HSEsol gives BaSn3S4 (Cmmm) a calculated direct band gap of 0.312 eV.

GGA-PBEsol predicts that ScNiPd3In (R3m) (lattice parameters set to GdNiPd3In values) has an electronic DOS in a window of about ±0.2 eV centered on the Fermi energy of 0.660 states/eV per atom.

PET-OMat-S (machine-learned potential) gives Fe5Co2Ni (I4/mmm) (+1% isotropic strain within the (001) plane) a volume per atom of 11.6 Å³ per atom.

DD-RSH-CAM predicts that LiGaCl4 (I-4) (at 1 GPa) has a calculated bandgap energy of 8.48 eV.

GGA-PBEsol predicts that ZnBe4SeTe4 (Imm2) has a volume per atom of 22.1 Å³ per atom.

RPA@r²SCAN gives Sc4PdCo3 (R-3m) a formation energy per atom of -0.45 eV atom⁻¹.

PET-OMat-S (machine-learned potential) gives Zr2PtPd3Si4 (P-4m2) a C44 of 26.86 GPa, a Hill-averaged Poisson ratio of 0.391, a speed of sound (longitudinal, polycrystalline) of 4.976 km/s, a polycrystalline transverse sound velocity of 2.107 km/s and a Debye characteristic temperature from elastic data of 280.1 K.

LDA (VWN) gives MgNi2B2 (I4/mmm) a calculated bandgap energy of 0.00 eV.